DFT results

We ran DFT (r2SCAN) on the BaCuSi2P3 (10-2) surface (P21/m, #11) (BaCu termination above Si2P, from the bulk band edges) and found that its VBM depth below vacuum is 3.90 eV. We ran hybrid DFT (HSE06) on the TiTa3O6 (21-34) surface (R-3, #148) (TiTa3O6 termination above TiTa3O6, from the bulk band edges) and found that its VBM depth below vacuum is 4.02 eV. When the (001) surface plane of BPS4 (boron thiophosphate) (I222, #23) (2 S termination above BP, from the bulk band edges) is calculated with hybrid DFT (HSE06), the VBM depth below vacuum is 6.57 eV. When the Tl2MnF5·H2O (010) surface (Cmcm, #63) (O termination above 2 H, 2 F, 2 Tl and Mn2F6, from the bulk band edges) is calculated with hybrid DFT (HSE06), the VBM depth below vacuum is 7.60 eV. When the V9S8 (001) surface (P1, #1) (V2S2 termination above S, from the bulk band edges) is calculated with DFT (r2SCAN), the VBM depth below vacuum is 4.03 eV. We ran r2SCAN+rVV10 on the (102) surface of SrSnF4 (P4/nmm) (ending in F over F and F, from the bulk band edges) and found that its VBM depth below vacuum is 6.48 eV. When the AgBSe2 (110) surface (I-42d, #122) (Se termination above AgB, from the bulk band edges) is calculated with hybrid DFT (HSE06), the VBM depth below vacuum is 5.69 eV. We ran hybrid DFT (HSE06) on the (001) surface of Sn2Nb2O7 (C2/m) (ending in half a plane of Sn over O, from the bulk band edges) and found that its VBM depth below vacuum is 5.10 eV.